## orthorhombic In3AlAs4 (#38), substitutional Ga on the In site (Ga_In) (site 1 of 2), 1 in 12
PBEsol results
substitution energy: -0.18 eV

## trigonal Pd6SiSb2 (#157), substitutional Pb on the Sb site (Pb_Sb), 1 in 12
r2SCAN results
substitution energy: 0.17 eV

## tetragonal Y5Al3C4 (#127), substitutional P on the C site (P_C) (next to 1 Al), 1 in 16
r2SCAN results
substitution energy: -0.76 eV

## α-CdP2, substitutional Sn on the P site (Sn_P) (site 2 of 2), 1 in 16
LDA results
substitution energy: 1.30 eV